DFT results

1. Rb2NbO3F (I4mm): HSE06 hybrid DFT (remark: doubtful) electron effective mass m* 0.45 m0